DFT results

r2SCAN predicts that La3NiRu (space group Pmmn) has an electrons per atom (filled shells, La 5d) of 2.3, a band centre from the Fermi level (filled shells, La 5d) of -1.68 eV, an electrons per atom (filled shells, La 4f) of 0.2, a band centre from the Fermi level (filled shells, La 4f) of -1.43 eV, an electrons per atom (filled shells, Ni 3d) of 8.8 and a band centre from the Fermi level (filled shells, Ni 3d) of -1.76 eV.
r2SCAN+rVV10 predicts that Nb2Te3 (space group C2/m) has an electrons per atom (filled shells, Nb 4d) of 4.4, a band centre from the Fermi level (filled shells, Nb 4d) of -2.36 eV, an electrons per atom (filled shells, Te 5s) of 1.7, a band centre from the Fermi level (filled shells, Te 5s) of -11.70 eV, an electrons per atom (filled shells, Te 5p) of 4.2 and a band centre from the Fermi level (filled shells, Te 5p) of -3.45 eV.
r2SCAN predicts that Ca11Si9As16 (space group P1) has an electrons per atom (filled shells, Si 3p) of 2.5, an electrons per atom (filled shells, As 4s) of 1.7, a band centre from the valence band top (filled shells, As 4s) of -10.52 eV, an electrons per atom (filled shells, As 4p) of 4.3 and a band centre from the valence band top (filled shells, As 4p) of -2.38 eV.
r2SCAN gives Bi2Pd6Te (space group Immm) an electrons per atom (filled shells, Pd 4d) of 9.3, a band centre from the Fermi level (filled shells, Pd 4d) of -2.92 eV, an electrons per atom (filled shells, Bi 6s) of 1.7, a band centre from the Fermi level (filled shells, Bi 6s) of -11.47 eV, an electrons per atom (filled shells, Bi 6p) of 3.1 and a band centre from the Fermi level (filled shells, Bi 6p) of -3.84 eV.
r2SCAN predicts that Ga3IrBa (space group P-1) has an electrons per atom (filled shells, Ba 5p) of 5.9, a band centre from the Fermi level (filled shells, Ba 5p) of -14.08 eV, an electrons per atom (filled shells, Ir 5d) of 8.1, a band centre from the Fermi level (filled shells, Ir 5d) of -3.18 eV, an electrons per atom (filled shells, Ga 4s) of 1.2 and a band centre from the Fermi level (filled shells, Ga 4s) of -6.56 eV.
r2SCAN gives BaY2TiN4 (space group Cmcm) an electrons per atom (filled shells, N 2p) of 4.3 and a band centre from the valence band top (filled shells, N 2p) of -1.70 eV.
r2SCAN gives Cu5O12As2 (space group P-1) an electrons per atom (filled shells, O 2p) of 4.9 and a band centre from the valence band top (filled shells, O 2p) of -3.40 eV.
r2SCAN gives Sn3RhCa (space group I4mm) an electrons per atom (filled shells, Rh 4d) of 8.6, a band centre from the Fermi level (filled shells, Rh 4d) of -2.57 eV, an electrons per atom (filled shells, Sn 5s) of 1.5, a band centre from the Fermi level (filled shells, Sn 5s) of -7.26 eV, an electrons per atom (filled shells, Sn 5p) of 2.8 and a band centre from the Fermi level (filled shells, Sn 5p) of -2.96 eV.
r2SCAN gives Ti3Sc2Si4 (space group P2_1/c) an electrons per atom (filled shells, Sc 3d) of 2.0, a band centre from the Fermi level (filled shells, Sc 3d) of -1.85 eV, an electrons per atom (filled shells, Ti 3d) of 3.0, a band centre from the Fermi level (filled shells, Ti 3d) of -1.54 eV, an electrons per atom (filled shells, Si 3p) of 3.2 and a band centre from the Fermi level (filled shells, Si 3p) of -2.90 eV.
r2SCAN gives Pb4VO8B (space group P2_1/c) an electrons per atom (filled shells, Pb 6s) of 1.8, a band centre from the valence band top (filled shells, Pb 6s) of -5.50 eV, an electrons per atom (filled shells, Pb 6p) of 1.0, a band centre from the valence band top (filled shells, Pb 6p) of -2.94 eV, an electrons per atom (filled shells, V 3d) of 3.0 and a band centre from the valence band top (filled shells, V 3d) of -3.44 eV.
r2SCAN+U predicts that Fe3CrSn2P6O24 (space group R3) has an electrons per atom (filled shells, Sn 5p) of 0.9, a band centre from the valence band top (filled shells, Sn 5p) of -6.38 eV, an electrons per atom (filled shells, P 3p) of 1.0, a band centre from the valence band top (filled shells, P 3p) of -6.68 eV, an electrons per atom (filled shells, O 2p) of 5.1 and a band centre from the valence band top (filled shells, O 2p) of -4.55 eV.
r2SCAN gives CeNiGa (space group P-62m) an electrons per atom (filled shells, Ga 4s) of 1.1, a band centre from the Fermi level (filled shells, Ga 4s) of -6.47 eV, an electrons per atom (filled shells, Ga 4p) of 2.1 and a band centre from the Fermi level (filled shells, Ga 4p) of -2.49 eV.
r2SCAN gives CaMg4S5 (space group C2/m) an electrons per atom (filled shells, S 3p) of 5.5 and a band centre from the valence band top (filled shells, S 3p) of -1.90 eV.
r2SCAN predicts that YPd2In (space group P63/mmc) has an electrons per atom (filled shells, In 5p) of 2.1 and a band centre from the Fermi level (filled shells, In 5p) of -2.78 eV.
r2SCAN predicts that Co2Ni3As2 (space group Ibam) has an electrons per atom (filled shells, As 4p) of 3.8 and a band centre from the Fermi level (filled shells, As 4p) of -5.62 eV.
r2SCAN+rVV10 predicts that K2CeAcTe4 (space group P2/m) has an electrons per atom (filled shells, Ac 5f) of 0.4, a band centre from the valence band top (filled shells, Ac 5f) of -2.56 eV, an electrons per atom (filled shells, Te 5s) of 1.7, a band centre from the valence band top (filled shells, Te 5s) of -10.29 eV, an electrons per atom (filled shells, Te 5p) of 4.8 and a band centre from the valence band top (filled shells, Te 5p) of -1.90 eV.